{"compound": "cubic BN", "system": "O–H defect pair (O(N)–Hᵢ), charge +1, spin 1/2, about C3v symmetry, nucleus: B with 4 N at 1.55 to 1.59 Å, 2.68 Å from the atom with the most spin, mean of 6 alike", "method": "HSE06", "remark": "this charge is never the stable one; in a test radical the isotropic part was over 25% off the all-electron value", "isotropic hyperfine parameter a for ¹¹B [MHz]": 2.54, "b(¹¹B) (A∥ = a + 2b) [MHz]": 1.08}
{"compound": "GaN", "system": "B–Ca defect pair (B(Ga)–Ca(Ga)), N↑ − N↓ equivalent to 1 μB at q = 0 and 0 μB at q = -1", "method": "HSE06 + one-dimensional multiphonon theory", "remark": "such values missed their lab check badly, and real capture can be far faster", "direct nonradiative multiphonon electron capture cross section at T = 300 K, initial charge state 0 [cm²]": 3.1e-22, "direct nonradiative multiphonon electron capture cross section at T = 150 K, initial charge state 0 [cm²]": 4e-23, "direct nonradiative multiphonon electron capture cross section at T = 450 K, initial charge state 0 [cm²]": 2.7e-21, "electron capture coefficient C_n at 300 K by direct multiphonon capture, initial charge state 0 [cm³/s]": 8.1e-15, "activation energy of the electron capture cross-section near 300 K, charge state 0 [eV]": 0.12}
{"compound": "exchange reaction SiH₂I₂(g) + TiCl₄(g) → SiHClI₂(g) + TiHCl₃(g)", "method": "PBE0-D3(BJ)//ωB97X-D3(BJ)", "remark": "not checked against measurements", "ΔH_r(T = 298 K) [kJ/mol]": 86.1}
{"compound": "reaction Cu(dmap)2* → Cu(dmap)* + dmap* on Al-terminated θ-CuAl2(001) precovered with 10.9 O per nm²", "system": "1.83 nm² cell, dmap: 1-dimethylamino-2-propoxide", "method": "rev-vdW-DF2", "remark": "this method missed its lab check on clean surfaces' barriers; the layer has a lower arrangement that the search missed; the surface itself rearranges; the layer rearranges into a higher form than its reference, and a lower one may exist", "apparent activation energy relative to the gas-phase reactant [eV]": -3.47}
{"compound": "monoclinic HfO₂", "space_group": "P2₁/c, no. 14", "system": "Lu–vacancy defect pair (Lu(Hf)–V(O)), charge state -1, at the O site coordinated by 4 Hf at 2.14–2.25 Å", "method": "r2SCAN", "remark": "the vacancy's electrons may be shared out unevenly", "Q_O (Bader, single atom at r = 2.9 Å from the defect centre) [e]": -1.37, "Q_Hf (Bader, single atom at r = 3.0 Å from the defect centre) [e]": 2.44, "Q_O (Bader, single atom at r = 3.1 Å from the defect centre) [e]": -1.31, "average Bader charge of 2 O atoms 3.2 Å from the defect center [e]": -1.30, "Bader charge of one O atom 3.3 Å from the defect center (lower value of the 2 types at that distance) [e]": -1.38, "q_Bader(O) at 3.3 Å from the defect centre (mean of 2 atoms, higher-valued of 2 distinct sets there) [e]": -1.31}
{"compound": "HfZrO₄", "space_group": "Pc, no. 7", "system": "W–H defect pair (W(Hf)–Hᵢ), polar orthorhombic phase, Hf and Zr in alternate (001) planes, charge -2, spin 1/2, about C1 symmetry, nucleus: Zr with 7 O at 2.03 to 2.35 Å, 3.76 Å from the atom with the most spin", "method": "DD-PBE0 on HSE06 geometries", "remark": "hardly checked against measurements for such a metal; the isotropic part is numerically unsure by about 3 MHz; the isotropic part lacks core polarization", "⁹¹Zr Fermi contact term A_iso [MHz]": -7.55}
{"compound": "YAG (Y3Al5O12)", "space_group": "Ia-3d", "system": "Au on Al's site, on the 24d site with 4 O neighbours at a mean 1.77 Å", "method": "HSE06", "zero-phonon line energy E_ZPL for capture of an electron by the defect with charge 0 [eV]": 3.35, "reorganization energy for electron capture by the q = 0 defect [eV]": 1.97, "⟨ħω⟩ (e⁻ capture, initial q = 0) [meV]": 64, "lower bound to the Huang-Rhys S factor for electron capture at a centre in charge state 0": 30.8, "classical electron capture barrier ΔE_b (initial charge 0) [eV]": 0.24, "emission peak energy for radiative electron capture in charge state 0 [eV]": 1.37}
{"compound": "a-InGaZnO (In:Ga:Zn = 2:1:1)", "system": "Zn atom (bonded to 4 O at 1.94 to 2.01 Å), quenched structure 8, no defects", "method": "LAK on r²SCAN geometries", "remark": "such values missed their lab check; a learned potential made the glass", "C_Q(⁶⁷Zn) [MHz]": -10.7}
{"compound": "reaction Co(Me-amd)2* → Co(Me-amd)* + Me-amd* on Si-terminated CoSi2(111) precovered with 8.1 Cl per nm²", "system": "1.49 nm² cell, Me-amd: N,N'-dimethylacetamidinate", "method": "harmonic transition-state theory on r²SCAN+rVV10//rev-vdW-DF2", "remark": "the same calculation in rev-vdW-DF2 missed its lab check on clean surfaces' barriers; the surface itself rearranges; the layer rearranges into a higher form than its reference, and a lower one may exist; only an estimate, as no saddle converged; may be too fast, as any rise to the separated fragments isn't counted; may be bound too weakly, as this method favours another spin", "log₁₀ of the reaction probability per gas-surface collision at 300 °C, without blocking by the layer": -19.4}
{"compound": "NiSi deposited by thermal ALD on Ni/Si-terminated NiSi(010) (axes b < a < c), Ni(CH₂CHCH₂)₂ then SiHCl₃ then H₂", "system": "doses: 10 Pa for 2 s then 100 Pa for 10 s then 100 Pa for 10 s, with 5 s purges", "method": "a mean-field microkinetic model on RPBE//rev-vdW-DF2 (worse than guessing on published processes)", "remark": "this model missed its lab check; growth from the precursor alone may be false; the precursor already loosens a ligand as it lands; the model has no sink for the precursor's carbon, so any that stays limits growth; saturation is unsure, as dense layers rebuild the surface; self-limited growth, off the film's composition, with solid C favoured; the precursor alone deposits more if its residues can form a compound", "net GPC (Ni, 200 °C) [atoms/nm²]": 2.9, "net GPC (Si, 200 °C) [atoms/nm²]": 0.00}
{"compound": "H₂O₂ cleavage of the Sc-N bond in Sc(OH)₂(H₂O)-NHSc(OH)₂(H₂O), a cluster model of ScN, in aqueous solution, with the O-O bond of H₂O₂ left intact", "system": "3 additional explicit water molecules, 1 M etchant, pathway in which the metal first binds the incoming group", "method": "ωB97M-V/C-PCM//B3LYP-D4", "remark": "this method missed its lab check; the metal has fewer neighbors than in many solids, so may react far more easily than its film; the metal may hold too few waters; ωB97M-V's barriers on metals are below measured ones; forms with a further bridge, which can be much lower, were left out", "free energy of activation ΔG_act (25 °C, max. rise from reactants or any prior minimum, even off-path) [kJ/mol]": 56.5, "lg(k/s⁻¹) per bond from Eyring theory at 25 °C and c(etchant) = 1 mol/L": 2.9}
{"compound": "bilayer of α-In2Se3-type Al2Te3 (fourfold side up) on α-In2Se3-type Al2Te3 (fourfold side down) sliding from AbBcA BcAaB to AbBcA CaBbC stacking", "system": "stacking written from the bottom layer up, anion sites capitalized", "method": "rev-vdW-DF2", "remark": "not checked against measurements; sensitive to the choice of valence shells", "interlayer binding energy (in AbBcA BcAaB stacking) [meV/Å²]": 18.09, "peak interlayer shear stress (out of AbBcA BcAaB stacking) [MPa]": 392}
{"compound": "ZB AlN containing 12.5% strontium and 12.5% zirconium (cation basis)", "system": "unstressed, disorder represented by a single Al₃₆Sr₆Zr₆N₄₈ quasirandom cell", "method": "r2SCAN", "remark": "not checked against measurements", "energy relative to the wurtzite phase [meV per formula unit]": 76.2}
{"compound": "Cu diffusion along the (112̄2)[11̄00] symmetric tilt grain boundary in hcp Ru", "method": "PBEsol", "remark": "the same calculation in r2SCAN missed its lab check", "E(substitutional Cu) − E(most stable Cu state there) [eV]": 0.00, "relative energy of the substitutional Cu–vacancy pair on Ru sites, referenced to the most stable Cu state there [eV]": 2.35}
{"compound": "amorphous InGaO_x (In/Ga = 1/5)", "system": "O atom (bonded to 2 In and 2 Ga at 1.89 to 2.29 Å), quenched structure 6, no defects", "method": "r²SCAN with semicore states", "remark": "such values missed their lab check; a learned potential made the glass", "nuclear quadrupole coupling constant C_Q of ¹⁷O [MHz]": -2.10}
{"compound": "hexagonal NbSi₂", "space_group": "P6₂22, no. 180", "system": "La replacing Nb", "method": "RPBE on r²SCAN geometries", "remark": "not checked against measurements", "solution energy of La relative to bulk La and bulk Nb [eV]": 4.00}
{"compound": "the gas-phase dissociative ionization e⁻ + RhCp(vtms) → Rh(vtms)⁺ (rearranged) + Cp + 2 e⁻", "system": "vtms: vinyltrimethylsilane", "method": "ωB97M-V//ωB97X-D3(BJ)", "remark": "not checked against measurements", "thermochemical threshold at 0 K [eV]": 9.90}
{"compound": "reaction HfH(cyclo[CCHCHCHCH])(NH)Cl* → HfH(cyclo[CCHCHCHCH])(NH)* + Cl* on Hf/N-terminated HfN(100)", "method": "r²SCAN+rVV10//rev-vdW-DF2", "remark": "the same calculation in rev-vdW-DF2 missed its lab check", "forward activation barrier from the adsorbed reactant [eV]": 0.32}
{"compound": "wurtzite InN", "space_group": "P63mc", "system": "Br on N's site", "method": "DD-RSH-CAM", "Br–In nearest-neighbour bond length for charge +2 [angstrom]": 2.64, "off-center displacement of Br (charge state +2) [angstrom]": 0.13}
{"compound": "otherwise hydrogen-terminated Si(110) surface", "system": "band of the bend of SiH bonded to three Si (4 modes per cell) beside the reacting site before the step AsH3(g) → AsH2* + H* (at two bonded surface atoms (bare Si and bare Si)), supercell cross-section 1.3 nm²", "method": "rev-vdW-DF2", "remark": "not checked against measurements", "integrated IR absorption intensity per cell, polarised along the surface normal [km/mol]": 2.3}
{"compound": "α-Al2O3", "space_group": "R-3c", "system": "Na on Al's site, charge -1, spin 1/2, about C1 symmetry", "method": "PBEsol on HSE06 geometries", "integrated spin density summed over all Al sites [electrons]": 0.00, "integrated spin density summed over all Na sites [electrons]": 0.01, "integrated spin density summed over all O sites [electrons]": 0.99}
{"compound": "amorphous SiO2 with 1.4 free OH per nm²", "system": "ligand transfer O* + COF2 → O-COF* + F*, which hands F to a top Si atom (originally bonded to 4 O), 1.45 nm² cell", "method": "transition-state theory on RPBE//r²SCAN+rVV10", "remark": "not checked against measurements; one patch of a glass that a learned potential made; the site is in a strained three-membered ring; the surface is metastable, as it has a lower form", "log10 of the pseudo-first-order rate constant in s⁻¹ per free site, from the gas at 1 Torr and 150 °C": -17.0, "log10 of the pseudo-first-order rate constant in s⁻¹ per free site, from the gas at 1 Torr and 250 °C": -13.5, "log10 of the pseudo-first-order rate constant in s⁻¹ per free site, from the gas at 1 Torr and 350 °C": -11.2}
{"compound": "step in which adsorbed MoBr₄ and adsorbed SiCl₃ react to give adsorbed MoBr₃ and adsorbed SiBrCl₃ on Si-terminated Mo₅Si₃(110)", "method": "rev-vdW-DF2", "remark": "this method missed its lab check; the path's real top is probably higher; only an estimate, as no saddle converged", "E_a relative to separately adsorbed reactants [eV]": 0.98}
{"compound": "HCO on F-precovered Mo(321) (10.8 F/nm²)", "system": "cell cross-section 1.11 nm^2", "method": "rev-vdW-DF2", "remark": "the layer rearranges into a higher form than its reference, and a lower one may exist", "total net Bader charge summed over the adsorbate atoms [e]": -1.00, "work-function difference between the surface with and without the adsorbate [eV]": 0.30, "highest harmonic vibrational frequency of the adsorbate [cm⁻¹]": 2906}